First-principles data

We ran PBEsol + Boltzmann transport with a constant mean free path on BaRh$_{2}$B$_{2}$ [I4/mmm, no. 139] (at the r2SCAN equilibrium geometry) (remark: the same calculation in r2SCAN missed its lab check; the mean Hall coefficient's sign depends on the scattering that is assumed) and found that its ordinary weak-field Hall coefficient at 295 K (negative if electron-like) (field along a) is -5.16 ×10⁻¹⁰ m³/C, its ordinary weak-field Hall coefficient at 295 K (negative if electron-like) (field along c) is 19.8 ×10⁻¹⁰ m³/C and its ordinary weak-field Hall coefficient at 295 K (negative if electron-like) (averaged over directions) is 3.15 ×10⁻¹⁰ m³/C.
When H_i in a-In-Ga-Zn-O (In:Ga:Zn = 1:4:1) (q = -1, hydroxyl, d(O–Ga) = 2.02 Å, d(O–Zn) = 2.04 Å, d(O–In) = 2.29 Å, d(H···O) = 2.11 Å to the next O) is calculated with DFT (r2SCAN) (remark: a learned potential made the glass; this method's wavenumbers just missed their lab check), the harmonic O-H stretch wavenumber is 3605 cm-1, the O-H bond length is 0.974 Å and the Bader charge of H is 0.58 e.
When the reaction In (second layer) + Si (top layer) → In (top layer) + Si (second layer) (direct exchange between the top two layers; the two bonded atoms swap places directly, with no adatom or vacancy to help) on clean Si(001)-(2×1) (lateral cell area of 2.36 nm²) is calculated with transition-state theory on r2SCAN+rVV10 (remark: not checked against measurements; the surface rearranged as it relaxed), the log10 of the rate constant of crossing the barrier in s⁻¹ (400 °C) is 5.5, the log10 of the rate constant of crossing the barrier in s⁻¹ (600 °C) is 7.3, the log10 of the rate constant of crossing the barrier in s⁻¹ (800 °C) is 8.5 and the log10 of the rate constant of crossing the barrier in s⁻¹ (1000 °C) is 9.2.
When the gas-phase dissociation PCl2(OiPr)⁺ → PCl(OiPr)⁺ + Cl is calculated with ωB97M-V//ωB97X-D3(BJ) (remark: not checked against measurements), the dissociation energy at 0 K is 1.64 eV.